{"formula": "Cs₂Zn₃Te₄", "sg": "#72", "case": "temperature: 300", "xc": "Boltzmann equation in PET-MAD, on a structure that the potential relaxed and DFT didn't", "κ_C/(κ_P + κ_C) at 300 K (phonon BTE, ML potential) [%]": 19.00, "fraction of the scattering of heat-carrying phonons arising from four-phonon (4ph) processes at 300 K in a Boltzmann transport calculation with a machine learning interatomic potential (MLIP) [%]": 15.0, "Λ_50 at 300 K (phonon BTE, MLIP) [nm]": 9.8, "MLIP lattice thermal conductivity in the a direction at 300 K from the phonon BTE [W m-1 K-1]": 0.79, "MLIP-BTE κ_l ∥ b at 300 K [W m-1 K-1]": 0.76, "lattice thermal conductivity κ_L in the c direction at 300 K from the phonon BTE with a machine learning interatomic potential [W m-1 K-1]": 0.50}